Calculated properties

La₂MgZn₁₆ (space group R3m, no. 160) by DFT-r2SCAN -> resistivity–mean free path product along the worst axis 22.9 ×10⁻¹⁶ Ω m²
Mo₂Sb₂O₁₁ (space group R3̄m, no. 166) by r2SCAN+rVV10 -> size of the Sb NMR quadrupolar coupling C_Q 52.4 MHz, highest ν_NQR(Sb) 15.7 MHz
RbFeSe2 (space group C2/c) by r2SCAN+rVV10 -> bulk modulus 20 GPa
YIrGa₄Al (space group P4/mmm, no. 123) by DFT-r2SCAN -> real part ε_1 of the complex permittivity for 633 nm light -1.6, optical dielectric constant (imaginary part, 633 nm) 20
CeTcSi (space group Pnma, no. 62) by DFT-r2SCAN -> number of electrons in occupied 5d states per Ce atom 2.6, band center ε_5d − E_F of occupied Ce states -2.34 eV, number of electrons in occupied 4f states per Ce atom 1.0, band center ε_4f − E_F of occupied Ce states -0.86 eV, number of electrons in occupied 4d states per Tc atom 6.2, band center ε_4d − E_F of occupied Tc states -2.11 eV
Sr₃CaCoO₆ (space group R3̄c, no. 167) by r2SCAN+U -> magnetization 0.078 T
Na2UTiN4 (space group P2/m) by DFT-r2SCAN -> b-axis electron effective mass 0.79 m_0, electron effective mass along a direction 4° from [100] 1.5 m_0, electron effective mass in a direction tilted 4 degrees from the perpendicular to the ab plane 8.5 m_0
NaPdPSe₄ (space group I4/mcm, no. 140) by r2SCAN+rVV10 -> electron mass m* in the basal (ab) plane 0.91 m_0, m_e* along c 0.23 m_0
Li₂Sn₃Br₈ (space group C2/m, no. 12) by r2SCAN+rVV10 -> ΔH_f -1.05 eV per atom
MnFe₅ (space group Cm, no. 8) by DFT-r2SCAN -> total magnetic moment per atom 2.94 μ_B/atom
InCrO₂ (space group R3̄m, no. 166) by r2SCAN+U -> ΔH_f -1.87 eV per atom
Cu₁₂Al₃Si (space group P4/mmm, no. 123) by DFT-r2SCAN -> wavelength at the reflectance minimum 520 nm, reflectance at the dip 46 %
Rb2SeO4 (space group Pnma) by r2SCAN shifted to the HSE06 gap -> a-axis refractive index at 589 nm 1.62, refractive index along the b axis at 589 nm 1.61, RI at 589 nm (along c) 1.61 [lab value: refractive index = 1.5482 (orthorhombic, single crystal, at 671 nm, least principal value), refractive index = 1.5582 (orthorhombic, single crystal, at 589 nm, greatest principal value)]
pyrochlore Pr₂Zr₂O₇ by DFT-r2SCAN (remark: 4f levels left out) -> ∂E_g/∂p -1.1 meV/GPa, calculated band gap volume deformation potential 0.19 eV, calculated volume deformation potential of the minimum direct band gap 0.63 eV, incompressibility K 174 GPa
CaSc₃Ni₈ (space group R3m, no. 160) by DFT-r2SCAN -> Bader partial charge averaged over Ca sites 1.21 e, Bader partial charge averaged over Sc sites 1.50 e, Bader partial charge averaged over Ni sites -0.71 e
TlLaP2Se6 (space group P21/c) by r2SCAN+rVV10 -> energy spacing of the two uppermost valence bands 0.00 eV
Ag3Te2S (space group Cmcm) by DFT-HSE06 -> calculated SOC-corrected band gap 0.00 eV
Ag₈Zn₂Sn (space group P2/m, no. 10) by DFT-r2SCAN -> volume 18.1 Å^3/atom
Tb₂Ni₅C₃ (space group P4/mbm, no. 127) by DFT-r2SCAN -> real part ε_1 of the complex permittivity for 633 nm light -3.0, optical dielectric constant (imaginary part, 633 nm) 14
Ba4Sr3Zn (space group P4/mmm) by DFT-r2SCAN -> bulk modulus 12 GPa
Tl₅Cd₂Cl₁₂ (space group C2/m, no. 12) by r2SCAN+rVV10 -> N(E_F) with SOC 0.36 per eV per atom
C₁₀H₉Br₄N₃Pt (space group P2₁/m, no. 11) by r2SCAN+rVV10 shifted to the HSE06 gap -> refractive index at 589 nm in a direction 24° from the a axis 2.08, refractive index along the b axis at 589 nm 2.25, principal refractive index at 589 nm (axis inclined 46° to c) 2.82
Y12Ni5Sn (space group Immm) by DFT-r2SCAN -> Bader partial charge averaged over Y sites 1.09 e, Bader partial charge averaged over Ni sites -2.12 e, Bader partial charge averaged over Sn sites -2.43 e
LaGa2Sn (space group P4/mmm) by DFT-r2SCAN -> lightness (L*) 89, CIE 1976 a* coordinate -1, CIELAB yellow-blue coordinate b* 5, chroma C* 5